{"compound": "Ba2As", "space_group": "Pnma", "system": "neutral Ba vacancy (10-fold site), 24-atom cell, As-rich", "method": "DFT-r2SCAN", "formation energy [eV]": -1.5}
{"compound": "hexagonal AgGdMg", "space_group": "P-62m", "method": "DFT-PBEsol", "remark": "not the ground state", "net magnetic moment [μB/atom]": 2.5}
{"compound": "baddeleyite (ZrO2)", "system": "Ni_Zr, 1 in 8", "method": "DFT-HSE06", "substitution energy [eV]": 10.7}
{"compound": "triclinic BiCdRbBr5Cl", "space_group": "P1", "method": "DFT-HSE06", "density [g/cm³]": 4.013, "mean distance to the nearest neighbour [Å]": 2.818, "lattice constant a [Å]": 7.251, "lattice constant b [Å]": 7.263, "lattice constant c [Å]": 7.579, "mean distance from Br to its 2 nearest neighbours [Å]": 2.833}
{"compound": "tetragonal NbCs2ClI5", "space_group": "I4mm", "system": "Br_Cl, 1 in 4", "method": "DFT-PBEsol", "substitution energy [eV]": 0.3}
{"compound": "rhombohedral PtBa2(11-20) slab", "space_group": "R-3m", "system": "13.5 Å film", "method": "WC", "density of states within about 0.2 eV of the Fermi level [states/eV per atom]": 0.625}
{"compound": "rhombohedral UO2F2", "space_group": "R-3m", "system": "atomically thin sheet, 4 layers", "method": "rVV10+SOC", "electron affinity [eV]": 7.2}
{"compound": "tetragonal In6La(100) slab", "space_group": "P4/nbm", "system": "9.8 Å film", "method": "DFT-r2SCAN", "calculated band gap [eV]": 0.0}